Relaxed structures from a DFT study of an N vacancy near the interface of HfO2 on GaN(0001)

They can include metastable forms and reference structures, such as a clean host or a free molecule. Learned potentials proposed many of the starting structures, and made any amorphous part.

A periodic cell (Ga150H8Hf72N149O146, net moment 1 μB), relaxed in HSE06:
525
Lattice="11.037 11.47 0 -11.92 11.47 0 0.3635 -0.1144 23.3649" pbc="T T T"
N -2.513 2.596 0.087
N 2.598 3.889 0.117
N -0.52 4.697 0.131
N -6.574 6.392 0.122
N -1.145 7.881 0.136
N -10.482 10.242 0.116
N 0.99 10.318 0.115
N -5.198 11.899 0.083
N 6.28 11.911 0.09
N -2.966 14.092 0.101
N -6.149 14.876 0.077
N 5.347 14.868 0.085
N 2.126 15.469 0.12
N -1.676 19.341 0.096
N 0.566 1.566 0.194
N 4.764 6.458 0.185
N -4.453 8.642 0.215
N 6.979 8.642 0.218
N -7.296 9.34 0.219
N 4.16 9.412 0.219
N 0.125 13.098 0.201
N -0.954 16.208 0.155
N 1.405 18.5 0.169
N -3.447 5.65 0.277
N -2.143 10.941 0.333
N 9.322 10.917 0.336
N -3.953 17.132 0.29
N -8.235 12.422 0.396
N 3.229 12.495 0.378
Ga 1.287 5.262 0.623
Ga 4.357 4.594 0.718
Ga -2.631 9.088 0.743
Ga 3.937 16.053 0.726
Ga 0.106 19.892 0.708
Ga -3.112 20.538 0.728
Ga -0.729 2.894 0.832
Ga -3.914 3.798 0.778
Ga -1.614 6.111 0.831
Ga 0.671 8.48 0.762
Ga -5.627 10.08 0.847
Ga -8.672 10.579 0.777
Ga 2.794 10.65 0.776
Ga -3.437 12.333 0.787
Ga 8.047 12.317 0.793
Ga -1.195 14.408 0.841
Ga -4.381 15.273 0.783
Ga 0.81 16.742 0.812
Ga -2.109 17.585 0.827
Ga 3.374 7.714 0.909
Ga 5.844 10.104 0.856
Ga -6.524 13.115 0.87
Ga 4.958 13.121 0.879
Ga -9.674 13.622 0.92
Ga 1.801 13.7 0.913
Ga 3.129 19.083 0.902
Ga -4.831 6.867 0.95
Ga 6.577 6.879 0.968
Ga -0.342 11.425 1
Ga -0.784 22.84 0.995
N 4.443 4.586 2.719
N 1.368 5.35 2.661
N -2.592 9.147 2.734
N 4.005 16.054 2.725
N 0.067 19.865 2.713
N -3.044 20.608 2.729
N -0.792 3.008 2.791
N -3.895 3.822 2.753
N -1.693 6.111 2.779
N -7.896 7.625 2.828
N 3.566 7.65 2.844
N 0.506 8.419 2.753
N -5.65 9.983 2.801
N 5.824 9.991 2.807
N -8.749 10.664 2.769
N 2.726 10.692 2.769
N -3.451 12.243 2.755
N 8.031 12.24 2.758
N -6.538 13.021 2.805
N 4.942 13.025 2.81
N -9.654 13.725 2.846
N 1.826 13.745 2.846
N -1.246 14.487 2.807
N -4.35 15.294 2.758
N 0.911 16.795 2.773
N -2.151 17.578 2.785
N -4.807 6.862 2.853
N 6.652 6.867 2.864
N -0.375 11.435 2.895
N -0.817 22.882 2.89
Ga -2.569 2.544 3.411
Ga 2.686 4.077 3.366
Ga -0.368 4.817 3.375
Ga -3.448 5.593 3.429
Ga 4.869 6.35 3.422
Ga 1.791 7.114 3.401
Ga -1.255 7.904 3.392
Ga -4.345 8.673 3.414
Ga 7.124 8.675 3.419
Ga -7.417 9.422 3.41
Ga 4.052 9.44 3.415
Ga -10.497 10.138 3.431
Ga 0.983 10.165 3.447
Ga -2.169 10.925 3.42
Ga 9.307 10.913 3.416
Ga -5.207 11.752 3.428
Ga 6.273 11.756 3.436
Ga -8.305 12.45 3.409
Ga 3.171 12.469 3.416
Ga -3.023 14.017 3.414
Ga -6.13 14.817 3.396
Ga 5.362 14.818 3.397
Ga 2.256 15.544 3.412
Ga -0.842 16.285 3.422
Ga -3.909 17.067 3.432
Ga 4.453 17.811 3.433
Ga 1.356 18.582 3.402
Ga -1.7 19.369 3.386
Ga 0.504 1.745 3.469
Ga 0.061 13.236 3.476
N 2.699 4.073 5.34
N 0.498 1.761 5.406
N -2.575 2.533 5.374
N -0.377 4.823 5.352
N -3.46 5.597 5.38
N 4.905 6.361 5.375
N 1.809 7.113 5.366
N -1.263 7.89 5.362
N -4.344 8.653 5.37
N 7.13 8.654 5.375
N -7.428 9.408 5.367
N 4.046 9.417 5.373
N 0.956 10.17 5.397
N -2.152 10.932 5.373
N 9.324 10.928 5.37
N -5.215 11.714 5.372
N 6.264 11.717 5.377
N -8.314 12.462 5.36
N 3.164 12.47 5.367
N 0.057 13.24 5.414
N -3.022 14.004 5.379
N -6.117 14.787 5.352
N 5.368 14.788 5.352
N 2.267 15.543 5.371
N -0.83 16.295 5.385
N -3.91 17.069 5.384
N 4.474 17.828 5.379
N 1.373 18.586 5.367
N -1.705 19.359 5.358
N 0.513 21.63 5.385
Ga 2.278 2.277 5.969
Ga -0.814 3.051 6.023
Ga 4.468 4.579 5.981
Ga 1.378 5.334 6.006
Ga -1.69 6.106 6.005
Ga -4.794 6.874 6.007
Ga 6.673 6.875 6.007
Ga 3.579 7.635 5.995
Ga 0.494 8.386 6.018
Ga -2.586 9.154 6.026
Ga 8.891 9.152 6.025
Ga -5.667 9.925 6
Ga 5.809 9.928 6.006
Ga -8.755 10.677 5.995
Ga 2.725 10.685 6.007
Ga -0.385 11.445 6.006
Ga 11.094 11.437 5.997
Ga -3.457 12.215 6.016
Ga 8.025 12.214 6.016
Ga -6.546 12.987 5.968
Ga 4.934 12.99 5.974
Ga 1.836 13.747 5.988
Ga -1.263 14.52 6.038
Ga -4.349 15.282 5.997
Ga 7.138 15.28 5.996
Ga 4.037 16.048 5.994
Ga 0.934 16.808 6.012
Ga -2.144 17.581 6.015
Ga 3.142 19.101 5.999
Ga 0.051 19.853 6.019
N 2.28 2.273 7.918
N 4.484 4.574 7.928
N -5.674 9.912 7.949
N -8.761 10.677 7.942
N 11.094 11.454 7.95
N -6.535 12.967 7.908
N 4.943 12.968 7.914
N 1.838 13.741 7.932
N 7.146 15.271 7.948
N 4.049 16.043 7.936
N -0.807 3.051 8
N 1.38 5.334 7.974
N -1.698 6.102 7.972
N -4.799 6.875 7.968
N 6.673 6.876 7.97
N 3.576 7.63 7.961
N 0.486 8.385 7.978
N -2.585 9.157 7.984
N 8.892 9.157 7.984
N 5.803 9.915 7.955
N 2.717 10.68 7.954
N -0.384 11.456 7.959
N -3.452 12.197 7.969
N 8.027 12.196 7.969
N -1.251 14.52 8.012
N -4.336 15.273 7.95
N 0.937 16.804 7.98
N -2.147 17.575 7.979
N 3.138 19.097 7.961
N 0.043 19.852 7.978
Ga 2.727 4.049 8.542
Ga -8.302 12.473 8.527
Ga 3.179 12.474 8.54
Ga -6.116 14.749 8.529
Ga 5.369 14.746 8.534
Ga 2.287 15.52 8.544
Ga 0.533 1.752 8.585
Ga -0.383 4.847 8.638
Ga -3.472 5.596 8.582
Ga 4.902 6.357 8.59
Ga 1.818 7.122 8.605
Ga -1.281 7.882 8.644
Ga -4.352 8.662 8.632
Ga 7.124 8.663 8.633
Ga -7.434 9.41 8.59
Ga 4.044 9.41 8.596
Ga 0.94 10.182 8.568
Ga -2.126 10.93 8.639
Ga 9.354 10.929 8.637
Ga -5.229 11.688 8.579
Ga 6.25 11.689 8.586
Ga 0.091 13.223 8.597
Ga -3.031 13.978 8.584
Ga 8.453 13.977 8.58
Ga -0.83 16.32 8.641
Ga -3.921 17.068 8.587
Ga 4.466 17.827 8.591
Ga 1.377 18.592 8.605
Ga -1.726 19.353 8.648
Ga 0.499 21.652 8.56
N 2.762 4.035 10.48
N -3.497 5.584 10.533
N -7.448 9.413 10.546
N 0.935 10.19 10.505
N -5.22 11.668 10.524
N 6.258 11.67 10.532
N -8.28 12.476 10.45
N 3.201 12.476 10.464
N -6.106 14.726 10.456
N 5.377 14.722 10.46
N 2.322 15.504 10.48
N -3.944 17.057 10.539
N 0.494 21.662 10.493
N 0.565 1.759 10.561
N 4.876 6.354 10.558
N 1.797 7.114 10.589
N -1.289 7.877 10.605
N -4.363 8.673 10.584
N 7.114 8.676 10.587
N 4.03 9.414 10.553
N -2.101 10.934 10.602
N 9.379 10.933 10.602
N 0.124 13.232 10.571
N -3.03 13.953 10.556
N 8.453 13.95 10.552
N 4.439 17.823 10.556
N 1.356 18.584 10.586
N -1.734 19.347 10.608
N -0.373 4.851 10.65
N -0.821 16.326 10.653
Ga 2.368 2.264 11.118
Ga -0.804 3.022 11.069
Ga 4.523 4.527 11.114
Ga 1.469 5.277 11.136
Ga -4.81 6.889 11.14
Ga 6.662 6.894 11.142
Ga 0.47 8.442 11.129
Ga -8.773 10.716 11.072
Ga 2.707 10.716 11.083
Ga -6.526 12.959 11.143
Ga 1.928 13.736 11.125
Ga -1.248 14.496 11.07
Ga -4.374 15.253 11.055
Ga 7.111 15.251 11.053
Ga 4.085 15.996 11.111
Ga 1.023 16.746 11.126
Ga 0.027 19.916 11.118
Ga 3.562 7.654 11.19
Ga 11.14 11.444 11.248
Ga -3.48 12.138 11.161
Ga 8.001 12.136 11.164
Ga 4.954 12.96 11.161
Ga 3.123 19.122 11.183
Ga -1.774 6.117 11.297
Ga -2.601 9.157 11.335
Ga 8.877 9.158 11.338
Ga -5.707 9.937 11.261
Ga 5.772 9.938 11.267
Ga -0.341 11.445 11.251
Ga -2.224 17.591 11.309
O -0.882 2.769 12.918
H -2.628 9.249 12.891
H 8.847 9.251 12.894
O -8.98 11.019 12.854
O 2.504 11.013 12.869
O -6.552 12.743 12.942
O -1.322 14.252 12.919
O -4.403 15.149 12.927
O 7.08 15.137 12.924
O -7.123 15.7 12.942
O 4.357 15.681 12.935
O 1.61 16.725 12.936
O 2.496 2.381 13.009
O 2.062 5.266 12.951
O -5.067 6.876 12.981
O 6.398 6.896 12.985
O 0.638 8.605 13.008
O 4.919 12.738 12.962
O 2.063 13.851 13.02
O 0.194 20.087 12.99
O -2.201 6.222 13.074
O 3.386 7.861 13.078
O -5.824 9.914 13.121
O 5.651 9.914 13.129
O -11.585 11.535 13.122
O -0.105 11.537 13.122
O -3.611 12.078 13.084
O 7.865 12.064 13.089
O -2.667 17.709 13.086
O 2.953 19.319 13.067
Hf 1.542 7.03 13.914
Hf -3.102 13.934 13.899
Hf 8.376 13.92 13.902
Hf 1.091 18.502 13.887
Hf 0.696 1.911 13.977
Hf 0.251 13.386 13.981
Hf -5.048 5.083 14.081
Hf -7.987 12.276 14.148
Hf -5.489 16.571 14.079
Hf -6.34 8.019 14.173
Hf 5.129 8.031 14.183
Hf 3.474 12.288 14.165
Hf 3.342 4.324 14.338
Hf -10.241 10.184 14.336
Hf 1.23 10.189 14.339
Hf 2.894 15.795 14.32
O 4.702 6.037 14.619
Hf -4.584 11.062 14.604
Hf 6.88 11.064 14.616
O 4.265 17.487 14.606
O -0.029 5.976 14.705
O -0.482 17.448 14.689
Hf -2.041 6.158 15.01
O -4.66 8.988 14.973
O 6.791 8.994 15
Hf -2.488 17.647 15.024
O -2.476 4.069 15.059
O -8.376 10.434 15.142
O -10.021 12.268 15.145
O 1.428 12.26 15.149
O -2.911 15.557 15.057
O 1.472 3.403 15.173
O 3.084 10.447 15.174
O 1.054 14.865 15.193
O -1.02 1.804 15.359
O -1.449 13.279 15.352
O -7.938 13.981 15.423
O 1.98 17.36 15.405
O 2.42 5.882 15.456
O 1.469 8.262 15.504
O -6.327 11.836 15.524
O 5.129 11.844 15.543
O -4.151 13.175 15.512
O 7.305 13.155 15.506
O 3.533 13.986 15.458
O 1.021 19.745 15.461
O -4.037 6.264 15.553
O -4.488 17.754 15.574
O -0.15 10.132 15.802
O -5.903 15.55 15.761
O 5.59 15.54 15.774
O -0.576 21.626 15.812
O -2.927 10.713 15.859
O 8.524 10.698 15.879
O -7.188 8.353 16.094
O 4.274 8.376 16.128
O -1.787 7.916 16.219
Hf 0.697 4.917 16.338
Hf 0.257 16.4 16.324
O -2.244 19.395 16.26
Hf -3.627 8.851 16.648
Hf 7.807 8.825 16.685
Hf -1.186 11.636 16.671
Hf 10.248 11.617 16.671
Hf -5.895 13.675 16.688
Hf 5.572 13.681 16.691
Hf -7.264 10.352 16.832
Hf -2.099 3.115 16.91
O -1.493 5.24 16.869
Hf 4.193 10.398 16.861
Hf -2.548 14.592 16.901
O -1.927 16.721 16.881
Hf 2.979 7.13 17.013
Hf -9.386 13.606 17.002
Hf 2.077 13.686 17.044
Hf 2.535 18.568 16.993
O -5.234 10.137 17.136
Hf -0.013 8.559 17.183
O 6.218 10.151 17.163
Hf -0.427 20.037 17.188
O 4.572 5.79 17.311
O 4.226 17.318 17.313
O 2.391 4.239 17.372
Hf -4.789 5.435 17.414
O 1.995 15.817 17.364
Hf -5.308 16.907 17.407
O 0.338 18.059 17.448
O 0.835 1.175 17.529
O 0.734 6.559 17.533
O -0.106 3.579 17.627
O 0.419 12.635 17.565
O -4.384 14.926 17.573
O 7.102 14.896 17.579
O -0.521 15.009 17.558
O -8.348 11.939 17.652
O 3.107 11.989 17.713
O -4.53 7.467 17.878
O 6.822 7.478 17.9
O 2.01 8.861 17.92
O 1.623 20.349 17.855
O -2.113 12.888 18.026
O 9.378 12.888 18.047
O -7.462 14.28 18.058
O 3.989 14.297 18.103
O -0.848 10.178 18.186
O -1.329 21.653 18.193
O -5.816 12.361 18.332
O 5.657 12.371 18.348
O 8.146 9.529 18.696
O -3.273 9.553 18.665
Hf 3.746 4.646 18.811
O -7.06 9.814 18.832
Hf 3.396 16.206 18.806
O -3.526 17.319 18.844
Hf -1.073 5.585 18.875
O -3.047 5.753 18.862
O 4.386 9.822 18.854
Hf -1.576 17.119 18.871
O 3.148 6.75 19.109
O -1.089 7.62 19.124
O 2.629 18.182 19.066
O -1.281 19.113 19.116
Hf 0.095 2.221 19.187
Hf -5.107 10.539 19.161
Hf 6.345 10.556 19.187
Hf -0.389 13.717 19.182
O -6.086 16.302 19.229
O 5.435 16.316 19.249
O 2.298 2.455 19.299
O 1.694 14.197 19.327
Hf -7.624 12.605 19.564
Hf 3.887 12.653 19.615
O -1.832 15.196 19.611
O -1.384 3.665 19.657
Hf -3.542 7.574 19.689
Hf -8.621 8.896 19.709
Hf 2.839 8.936 19.748
Hf -4.175 19.047 19.766
Hf -1.827 10.45 19.947
Hf 9.621 10.447 19.949
O 1.701 4.895 20.235
O -9.191 10.685 20.315
O -0.551 12.03 20.322
O -0.122 0.568 20.353
O -5.03 8.883 20.416
O 2.314 10.698 20.39
O -3.568 11.598 20.419
O 7.893 11.604 20.434
O 6.341 8.913 20.487
O -6.221 11.493 20.721
O 5.251 11.542 20.741
O -6.378 13.932 20.667
O 5.114 13.981 20.695
O 0.938 16.6 20.813
O 1.316 7.756 20.888
O 0.949 19.371 20.907
O -2.89 20.127 20.931
O 4.004 4.636 21.019
O -2.441 8.725 21.015
O 3.479 16.168 20.96
O -1.268 5.841 21.082
O -7.45 7.909 21.125
Hf -5.745 15.827 21.117
O -1.856 17.348 21.069
Hf 2.659 6.322 21.227
O -4.553 6.449 21.192
O 3.912 7.911 21.212
O -0.287 9.843 21.22
Hf 5.736 15.881 21.158
O -5.122 17.908 21.232
O 0.305 2.911 21.272
Hf -0.65 7.824 21.348
O 2.506 12.95 21.335
O -0.246 14.315 21.277
O -3.969 14.82 21.253
O 7.5 14.865 21.283
Hf -1.061 19.272 21.277
O -0.803 21.315 21.256
Hf 2.264 3.253 21.436
O -8.941 12.87 21.4
Hf 1.696 14.82 21.448
Hf -4.846 12.755 21.471
Hf 6.647 12.804 21.497
Hf 2.227 17.909 21.478
Hf -10.491 11.368 21.619
Hf 0.982 11.434 21.626
Hf -1.453 3.876 21.682
Hf -1.925 15.373 21.662
Hf -5.673 8.017 22.062
Hf 5.686 8.035 22.155
H -3.198 5.762 22.651
H -1.68 10.826 22.689
H 9.797 10.808 22.692
H -7.94 12.408 22.745
H 3.531 12.478 22.726
H -3.686 17.247 22.664
